First-principles data

Compound	Space group	Case	Functional	Theoretical band gap [eV]	measured
intermetallic Ag2AuIn4	C2/m, monoclinic	on the lattice of Pd2AuIn4	hybrid DFT (HSE06)	0.00	-
BaTeF6	C2	-	hybrid DFT (HSE06)	5.96	-
CsRb2ReO4 (cesium rubidium rhenium oxide)	I-4, tetragonal	-3.6% uniaxial strain along [110]	hybrid DFT (HSE06)	3.29	-
kyanite (Al2SiO5)	P-1	-	hybrid DFT (HSE06)	7.72	band gap 9.4 eV (kyanite, 300 K, normal-incidence specular reflectance)